Within HISS, an O vacancy near the interface of amorphous La2O3 on amorphous HfO2 (1.5 Å into the amorphous La2O3 from interface 2, at a site bonded to 1 Hf + 2 La) (remark: one site in one model; a lower structure may be missing; the same calculation in HSE06 missed its lab check) is found to have a (+2/+1) charge transition level above the a-La₂O₃ VBM of 4.25 eV.
Within TASK, an O vacancy with 2 neighboring O replaced by 2 N, near the a-La₂O₃/a-SiO₂ interface (1.8 Å into the amorphous La2O3 from interface 1) (remark: one site in one model; a metastable level in HSE06; the glass itself may hold the carrier; involves a charge at which two N have bonded as N2 or its anion; the defect moves or rebonds away from this site; includes a wider rearrangement of the stack; an unsure charge correction; the same calculation in HSE06 missed its lab check) is found to have a (+2/+1) charge transition level above the a-La₂O₃ VBM of 4.10 eV.